## Hf$_3$Si$_2$ in P4/mbm, No. 127
DFT-HSE06 results
electronic DOS in a window of about ±0.4 eV centered on the Fermi energy: 0.506 states/eV per atom

## fluorite-type cobalt disilicide in Fm-3m, No. 225, $\mathrm{Cr_{Si}}$, 1 of 16 replaced
DFT (LDA) results
remark: doubtful: it includes the strain energy of another functional's geometry
substitution energy E$_{sub}$: 0.90 eV

## YPtPdIn in P6$_3$mc, No. 186, $\mathrm{Ti_{Y}}$, 1 of 8 replaced
DFT-PBEsol results
substitution energy E$_{sub}$: 1.67 eV

## TiSe5 in Cmcm, Bi substituting for Se (3-fold site), 3.33% Bi
r2SCAN0 results
remark: doubtful
total spin magnetic moment of the cell: 0.000 Bohr magnetons
largest local spin magnetic moment μ$_{spin}$: 0.269 Bohr magnetons